According to rev-vdW-DF2, hexagonal PtSeTe (P-6m2) has a density of states within about 0.2 eV of the Fermi level of 0.541 states/eV per atom.
At the MACE-MPA-0 (machine-learned potential) level, rhombohedral AlN5Sc2Y2 (R3m) shows a volume of 12.2 Å³/atom.
According to PET-OMAD-S (machine-learned potential), SnSi4C5 (P3m1) has a volume of 11.4 Å³/atom.
At the DFT-PBEsol level, monoclinic AgInO (C2/m) shows a calculated band gap of 0.00 eV.